Task: estimate the r2SCAN+rVV10 with HSE06 band edges result for a Te_{i} center in tetragonal BaAl2Te4 (P4/nbm, #125).
Answer: full width at half maximum of the emission band at 300 K for hole capture at charge +1 0.38 eV

Task: estimate the r2SCAN with HSE06 band edges result for a Be_{B} center in huntite-type neodymium gallium borate (9e Wyckoff site, (x, y, z) = (0.44, 0, 0.5)) (remark: further charges may be stable).
Answer: PL band width W(300 K) for electron capture by the 0 state 0.76 eV

Task: estimate the r2SCAN+rVV10 with HSE06 band edges result for an Al_{Be} center in α-beryllium diiodide.
Answer: full width at half maximum of the emission band at 300 K for hole capture at charge 0 0.56 eV

Q: What does r2SCAN with HSE06 band edges give for a V_{Be} center in chalcopyrite BeSnAs2?
A: The PL band width W(300 K) for electron capture by the -1 state is 0.24 eV.

Q: What does r2SCAN+rVV10 with HSE06 band edges give for a Mn_{Ho} center in orthorhombic CsHoCdTe3 (Cmcm, #63)?
A: The PL band width W(300 K) for electron capture by the 0 state is 0.37 eV.

Q: What does r2SCAN with HSE06 band edges give for a N_{O} center in monoclinic magnesium metaphosphate (C2/c, #15) (8f (0.08, 0.11, 0.15)) (remark: further charges may be stable)?
A: The PL band width W(300 K) for electron capture by the 0 state is 0.89 eV.

Q: What does r2SCAN with HSE06 band edges give for an O_{P} center in cubic ordered Ga0.75Al0.25P (P-43m, #215)?
A: The full width at half maximum of the emission band at 300 K for hole capture at charge 0 is 0.33 eV.

Q: What does r2SCAN with HSE06 band edges give for a Si_{Mg} center in chalcopyrite magnesium silicon diphosphide (I-42d, #122) (remark: further charges may be stable)?
A: The full width at half maximum of the emission band at 300 K for hole capture at charge +1 is 0.34 eV.

Q: What does r2SCAN with HSE06 band edges give for a Mn_{Li} center in rhombohedral ordered LiTa0.125Nb0.875O3 (R3, #146) (crystallographic site 3a located at 0, 0, 0.5) (remark: further charges may be stable)?
A: The full width at half maximum of the emission band at 300 K for hole capture at charge +2 is 0.71 eV.

Q: What does r2SCAN with HSE06 band edges give for a Fe_{Zn} center in hexagonal BaZn(BO3)F (P-6, #174)?
A: The full width at half maximum of the emission band at 300 K for hole capture at charge 0 is 0.76 eV.

Q: What does r2SCAN with HSE06 band edges give for a V_{Mg} center in L-Mg2NF?
A: The PL band width W(300 K) for electron capture by the -1 state is 0.64 eV.

Q: What does r2SCAN+rVV10 with HSE06 band edges give for a Mn_{Th} center in tetragonal thorium nitride iodide (P4/nmm, #129) (remark: further charges may be stable)?
A: The full width at half maximum of the emission band at 300 K for hole capture at charge -2 is 0.57 eV.